First-principles data

r2SCAN+rVV10 gives ammonium dithiocarbamate (NH4CH2NS2) [Pca21, #29] an average atomic basin volume of carbon from Bader analysis of 8.7 Å^3, an average atomic basin volume of hydrogen from Bader analysis of 3.0 Å^3, an average atomic basin volume of nitrogen from Bader analysis of 15.8 Å^3 and an average atomic basin volume of sulfur from Bader analysis of 30.0 Å^3.

r2SCAN+rVV10 gives K3Pr2DyS6 [C2/m] an average atomic basin volume of potassium from Bader analysis of 21.0 Å^3, an average atomic basin volume of praseodymium from Bader analysis of 19.9 Å^3, an average atomic basin volume of dysprosium from Bader analysis of 16.0 Å^3 and an average atomic basin volume of sulfur from Bader analysis of 34.4 Å^3.

r2SCAN meta-GGA gives Y4Co3Cu [Pmm2] an average atomic basin volume of yttrium from Bader analysis of 17.7 Å^3, an average atomic basin volume of cobalt from Bader analysis of 24.4 Å^3 and an average atomic basin volume of copper from Bader analysis of 24.4 Å^3.

r2SCAN meta-GGA gives Na6Sr3P4S16 [R3m] an average atomic basin volume of sodium from Bader analysis of 10.1 Å^3, an average atomic basin volume of strontium from Bader analysis of 19.1 Å^3, an average atomic basin volume of phosphorus from Bader analysis of 10.4 Å^3 and an average atomic basin volume of sulfur from Bader analysis of 32.0 Å^3.

r2SCAN meta-GGA predicts that PdCaBa [P21/m, #11] has an average atomic basin volume of barium from Bader analysis of 36.8 Å^3, an average atomic basin volume of calcium from Bader analysis of 18.7 Å^3 and an average atomic basin volume of palladium from Bader analysis of 47.7 Å^3.

r2SCAN meta-GGA gives Mg3PbCs4F12 [R-3m, #166] an average atomic basin volume of cesium from Bader analysis of 33.5 Å^3, an average atomic basin volume of lead from Bader analysis of 20.6 Å^3, an average atomic basin volume of magnesium from Bader analysis of 4.5 Å^3 and an average atomic basin volume of fluorine from Bader analysis of 15.7 Å^3.

r2SCAN meta-GGA predicts that In2ScF5 [C2/c, #15] has an average atomic basin volume of scandium from Bader analysis of 8.2 Å^3, an average atomic basin volume of indium from Bader analysis of 29.0 Å^3 and an average atomic basin volume of fluorine from Bader analysis of 15.9 Å^3.

r2SCAN meta-GGA gives La2NH3 [C2/m] an average atomic basin volume of lanthanum from Bader analysis of 21.8 Å^3, an average atomic basin volume of nitrogen from Bader analysis of 18.6 Å^3 and an average atomic basin volume of hydrogen from Bader analysis of 11.7 Å^3.

r2SCAN meta-GGA gives Al5Pd4Mn [P4/mmm, #123] an average atomic basin volume of manganese from Bader analysis of 16.2 Å^3, an average atomic basin volume of palladium from Bader analysis of 21.7 Å^3 and an average atomic basin volume of aluminum from Bader analysis of 7.8 Å^3.

r2SCAN meta-GGA predicts that Ru2V2SbAs [Pm, #6] has an average atomic basin volume of vanadium from Bader analysis of 11.1 Å^3, an average atomic basin volume of ruthenium from Bader analysis of 19.1 Å^3, an average atomic basin volume of antimony from Bader analysis of 22.0 Å^3 and an average atomic basin volume of arsenic from Bader analysis of 19.2 Å^3.

r2SCAN meta-GGA gives AgMgF3 [R-3] an average atomic basin volume of silver from Bader analysis of 18.9 Å^3, an average atomic basin volume of magnesium from Bader analysis of 4.5 Å^3 and an average atomic basin volume of fluorine from Bader analysis of 14.3 Å^3.

r2SCAN+rVV10 predicts that AgBiMgCl6 [P-31c] has an average atomic basin volume of silver from Bader analysis of 19.8 Å^3, an average atomic basin volume of bismuth from Bader analysis of 20.3 Å^3, an average atomic basin volume of magnesium from Bader analysis of 5.5 Å^3 and an average atomic basin volume of chlorine from Bader analysis of 29.8 Å^3.